First-principles data

formula	space group	system	theory	remark	result
Hg3Zn5S6Te2	P3m1	+1% uniaxial strain along [0001], other dimensions held	GGA-PBEsol	-	energy relative to the unstrained cell 0.837 meV/atom; uniaxial stress, positive in tension 1.133 GPa
GeSi₂	No. 164	ε_biax = +2.4% in the (0001) plane	SevenNet-0 (machine-learned potential)	-	energy relative to the unstrained cell 10.40 meV/atom; mean in-plane stress, positive in tension 3.118 GPa
Ti₃Si₅Ge	No. 5	-2.25% uniaxial strain parallel to [100]	CHGNet 0.3.0 (machine-learned potential)	-	energy relative to the unstrained cell 1.546 meV/atom; uniaxial stress, positive in tension -1.540 GPa
MoNi3	Pmmn	+2.4% biaxial strain in the (010) plane	PET-OMat-S (machine-learned potential)	-	energy relative to the unstrained cell 16.54 meV/atom; mean in-plane stress, positive in tension 9.177 GPa
Ta3Co5	Cmmm	-3.6% uniaxial strain along [010], other dimensions held	EAM (force field)	doubtful: it relaxed to a cell whose proportions differ from the given one's by over 8%	energy relative to the unstrained cell 13.32 meV/atom; uniaxial stress, positive in tension -9.610 GPa
AgAu₆Nb	No. 12	-3.6% strain along [001], no Poisson relaxation	PET-MAD-S 1.6 (machine-learned potential)	-	energy relative to the unstrained cell 11.14 meV/atom; uniaxial stress, positive in tension -5.779 GPa
Ag4WO5	I4/m	+1% biaxial strain in the (001) plane	PET-OMat-S (machine-learned potential)	-	energy relative to the unstrained cell 0.737 meV/atom; mean in-plane stress, positive in tension 0.762 GPa
ordered GaSe₀.₆₂₅S₀.₃₇₅	No. 156	ε_biax = +1% in the (0001) plane	PET-MAD-S 1.6+D3(BJ) (machine-learned potential)	-	energy relative to the unstrained cell 1.864 meV/atom; mean in-plane stress, positive in tension 1.258 GPa
Li2PbSnS2Se2	P2	+1.5% biaxial strain in the (001) plane	GGA-PBEsol	-	energy relative to the unstrained cell 1.715 meV/atom; mean in-plane stress, positive in tension 0.876 GPa
CdPb₃Se₂Te₂	No. 166	ε_biax = -1.5% in the (11-20) plane	GFN1-xTB (tight binding)	-	energy relative to the unstrained cell 3.882 meV/atom; mean in-plane stress, positive in tension -1.520 GPa
BaBiSe2F	P4/nmm	+1% uniaxial strain along [110]	r2SCAN meta-GGA	-	energy relative to the unstrained cell 0.638 meV/atom; uniaxial stress, positive in tension 0.816 GPa
CuGaSnSe4	I-4	+1% biaxial strain in the (001) plane	PET-OMat-S (machine-learned potential)	-	energy relative to the unstrained cell 0.681 meV/atom; mean in-plane stress, positive in tension 0.415 GPa